DFT results

[TASK] In on Si's site near the interface of amorphous SiO2 on amorphous InGaZnO4, 0.2 Å into the amorphous SiO2 from interface 1, at a site bonded to 4 O (remark: one site in one model; the same calculation in HSE06 missed its lab check): trap energy E_T − E_V for the 0/-1 transition, with respect to the a-InGaZnO4 valence band = 0.20 eV